Computed values

| compound | space group | method | formation enthalpy [eV atom⁻¹] |
|---|---|---|---|
| Ge2 Hf1 N5 Y1 | Pnma | r²SCAN | -0.97 |